{"formula": "Zr2Ti2VC5", "sg": "R-3m", "case": "neutral V vacancy, 40-atom cell, from the pure elements", "xc": "r²SCAN", "formation enthalpy [eV]": 6.98}
{"formula": "tetragonal Y2Rh3GaGe4", "sg": "P-4m2", "case": "Ga_Rh⁰ (4-fold site), 30-atom cell, from the pure elements", "xc": "HSE", "remark": "doubtful: it includes the strain energy of another functional's geometry", "formation enthalpy [eV]": 1.12}
{"formula": "monoclinic In4Ga3P3As4", "sg": "Cm", "case": "P_Ga⁰ (site 1 of 3), 42-atom cell, from the pure elements", "xc": "N12", "remark": "doubtful: it includes the strain energy of another functional's geometry", "formation enthalpy [eV]": 2.43}
{"formula": "cubic Sr2MoAlO6", "sg": "Fm-3m", "case": "O_i⁰, 40-atom cell, from the pure elements", "xc": "mBEEF", "remark": "doubtful: it includes the strain energy of another functional's geometry", "formation enthalpy [eV]": 1.46}
{"formula": "HfSn4S9Se", "case": "neutral S vacancy (site 2 of 9) in a sheet, 30-atom cell, from the pure elements", "xc": "HSE", "formation enthalpy [eV]": 1.78}
{"formula": "rhombohedral Ni2Se3", "sg": "R-3c", "case": "V_Se⁰, 30-atom cell, Ni-rich", "xc": "r²SCAN", "formation enthalpy [eV]": 0.75}
{"formula": "orthorhombic ordered Cd0.375Zn0.625Te", "sg": "Pmm2", "case": "Zn_Te⁰ (site 2 of 6), 32-atom cell, from the pure elements", "xc": "r2SCAN+rVV10", "remark": "doubtful", "formation enthalpy [eV]": 3.44}
{"formula": "tetragonal SrMoNiP2", "sg": "I-4m2", "case": "V_Ni⁰, 25-atom cell, from the pure elements", "xc": "GGA-PBEsol", "formation enthalpy [eV]": 1.78}
{"formula": "monoclinic WMo3Se7Te", "sg": "Pm", "case": "V_Mo⁰ (next to 6 Se), 24-atom cell, from the pure elements", "xc": "r²SCAN", "remark": "doubtful: it includes the strain energy of another functional's geometry", "formation enthalpy [eV]": 5.05}
{"formula": "ZrGe5N8", "sg": "I-4", "case": "neutral Ge vacancy (site 2 of 2), 28-atom cell, from the pure elements", "xc": "PET-OMat-S (machine-learned potential)", "remark": "doubtful: the cell, or its vacuum, may be too small for this result", "formation enthalpy [eV]": 5.89}
{"formula": "monoclinic Zr6C5", "sg": "C2/m", "case": "B_i⁰, 33-atom cell, C-rich", "xc": "PET-MAD-S 1.6 (machine-learned potential)", "formation enthalpy [eV]": -0.02}
{"formula": "orthorhombic Sr2SiS4", "sg": "Ama2", "case": "V_S⁰ (5-fold site), 28-atom cell, from the pure elements", "xc": "DFT-LDA", "remark": "doubtful: it includes the strain energy of another functional's geometry", "formation enthalpy [eV]": 3.68}
{"formula": "monoclinic YScIn2N4", "sg": "P2/m", "case": "V_In⁰ (site 1 of 2), 32-atom cell, from the pure elements", "xc": "GGA-PBEsol", "formation enthalpy [eV]": 5.35}
{"formula": "tetragonal La2CuIn7", "sg": "P4mm", "case": "V_In⁰ (site 2 of 5), 30-atom cell, from the pure elements", "xc": "optB88-vdW", "remark": "doubtful: it includes the strain energy of another functional's geometry", "formation enthalpy [eV]": -0.80}
{"formula": "ZrAu3", "sg": "Pmmn", "case": "neutral Au vacancy (site 1 of 2), 32-atom cell, Zr-rich", "xc": "r2SCAN+D3(BJ)-ATM", "remark": "doubtful: it includes the strain energy of another functional's geometry", "formation enthalpy [eV]": 0.63}
{"formula": "tetragonal AlHfNbO6", "sg": "P42nm", "case": "V_Nb⁰, 36-atom cell, from the pure elements", "xc": "GGA-PBEsol", "formation enthalpy [eV]": 16.50}
{"formula": "tetragonal RuPt6Pd", "sg": "P4/mmm", "case": "V_Pt⁰ (next to 8 Pt and 4 Ru), 32-atom cell, from the pure elements", "xc": "GGA-PBEsol", "formation enthalpy [eV]": 0.95}
{"formula": "monoclinic TaNb2P3", "sg": "Cm", "case": "V_Nb⁰ (site 4 of 4), 48-atom cell, from the pure elements", "xc": "r2SCAN+D3(BJ)", "formation enthalpy [eV]": 5.04}
{"formula": "orthorhombic PtPd2Ni5", "sg": "Pmm2", "case": "V_Ni⁰ (site 5 of 5), 32-atom cell, from the pure elements", "xc": "r²SCAN", "formation enthalpy [eV]": 1.15}
{"formula": "Zr4TiC5", "sg": "R-3m", "case": "neutral N interstitial, 30-atom cell, from the pure elements", "xc": "OFR2", "remark": "doubtful: it includes the strain energy of another functional's geometry", "formation enthalpy [eV]": 1.85}
{"formula": "trigonal Ag3Cu2Al3", "sg": "P3m1", "case": "V_Al⁰ (next to 6 Ag and 6 Al), 32-atom cell, from the pure elements", "xc": "r²SCAN", "formation enthalpy [eV]": 0.59}
{"formula": "rhombohedral KCrS2", "sg": "R3m", "case": "O_i⁰, 28-atom cell, from the pure elements", "xc": "HSE", "remark": "doubtful: it includes the strain energy of another functional's geometry", "formation enthalpy [eV]": -0.92}
{"formula": "triclinic SiO2", "sg": "P1", "case": "V_Si⁰ (site 3 of 3), 48-atom cell, O-rich", "xc": "r2SCAN+rVV10", "formation enthalpy [eV]": 3.58}
{"formula": "Sc3InGa2N6", "sg": "Amm2", "case": "neutral In-on-Sc antisite (site 3 of 3), 24-atom cell, from the pure elements", "xc": "OFR2", "remark": "doubtful: it includes the strain energy of another functional's geometry", "formation enthalpy [eV]": 4.31}